DFT results

r2SCAN gives titanium molybdenum silicide (Ti4MoSi3) (Cmmm) (at 2 gigapascals) a maximum first-shell Si–neighbour separation r_max of 3.021 Å and a relative volume change of -1.202 %. r2SCAN gives magnesium silicide (Mg2Si) (Pnma) (under uniaxial strain of +1.6% in the [001] direction) a maximum first-shell Si–neighbour separation r_max of 3.083 Å and an average strain perpendicular to the loading direction of -0.319 %. HSE06+D3 predicts that C2Cl16Si6 (P-1) (at 1.5 gigapascals) has a maximum first-shell Si–neighbour separation r_max of 2.022 Å and a relative volume change of -12.26 %. r2SCAN gives wurtzite-stannite copper zinc silicon sulfide a maximum first-shell Si–neighbour separation r_max of 2.150 Å. r2SCAN predicts that orthorhombic antiperovskite Sr3SiO has a maximum first-shell Si–neighbour separation r_max of 3.545 Å. r2SCAN predicts that Sn4Ge3Si3 (Imm2) ((001) plane strained biaxially by -4.5%) has a maximum first-shell Si–neighbour separation r_max of 2.553 Å and a strain perpendicular to the (001) plane of 3.804 %. r2SCAN predicts that hafnium niobium cobalt silicide (HfNbCoSi2) (C2/m) ((010) plane strained biaxially by -3%) has a maximum first-shell Si–neighbour separation r_max of 2.818 Å and a strain perpendicular to the (010) plane of 2.954 %. HSE06 gives Cd2Ag4SiGeS8 (Pm) ((001) plane strained biaxially by -2%) a maximum first-shell Si–neighbour separation r_max of 2.135 Å and a strain perpendicular to the (001) plane of 2.250 %. r2SCAN predicts that W4Ge3Si5 (Cm) ((010) plane strained biaxially by +2.4%) has a maximum first-shell Si–neighbour separation r_max of 2.783 Å and a strain perpendicular to the (010) plane of -0.793 %. r2SCAN gives Si2CGe (Cm) ((001) plane strained biaxially by +1.5%) a maximum first-shell Si–neighbour separation r_max of 2.331 Å and a strain perpendicular to the (001) plane of -0.766 %. r2SCAN gives Ru2Ni6Si3Ge (Pm) (-0.5% biaxial strain in the (100) plane) a maximum first-shell Si–neighbour separation r_max of 2.557 Å and a strain perpendicular to the (100) plane of 0.648 %. r2SCAN predicts that Pd3Si4 (C2/m) (+1% biaxial strain in the (001) plane) has a maximum first-shell Si–neighbour separation r_max of 2.781 Å and a strain perpendicular to the (001) plane of -1.067 %.